Simulation summary

We ran PBE0-D3(BJ)/SMD//B3LYP-D4 on the aqueous cleavage of the Ga-As bond of Ga(OH)2(H2O)-AsH2 (a cluster model of GaAs) by water (4 further explicit waters, in pure water, hydrolysis) (remark: this method missed its lab check; the metal has fewer neighbors than in many solids, so may react far more easily than its film; the metal may hold too few waters; ωB97M-V's barriers on metals are below measured ones) and found that its free energy of activation ΔG_act (25 °C, max. rise from reactants or any prior minimum) is 71.9 kJ/mol and its log10(k_Eyring/s⁻¹) per bond at 25 °C in pure water is 0.2.